DFT results

PBEsol run on TiN (space group Fm-3m, No. 225), (221) slab, stepped surface vicinal to Ti-ended (111), unreconstructed, PBEsol ground-state edge termination at mid-range μ, 3-fold coordinated Ti as least-coordinated atom, 0.67 more N atoms per period than bulk and terraces (remark: not checked against measurements) finished: work function Φ = 4.12 eV [measured: TiN (Fm-3m): work function = 4.7 eV]
r2SCAN+rVV10 on rescaled PBEsol geometries run on Ir (space group Fm-3m, No. 225), (11 9 -1) free surface, unreconstructed (110) vicinal (remark: not checked against measurements) finished: work function Φ = 5.03 eV
PBEsol run on Ag-substituted Al(111) with 25% Ag in the first atomic layer (remark: the added element's arrangement is assumed) finished: work function Φ = 4.10 eV
PBEsol run on Pt (space group Fm-3m, No. 225), (132) slab, unreconstructed (111) vicinal (remark: not checked against measurements) finished: work function Φ = 5.50 eV [measured: Pt (Fm-3m): work function = 5.7 eV (approximate mid-value of reported values)]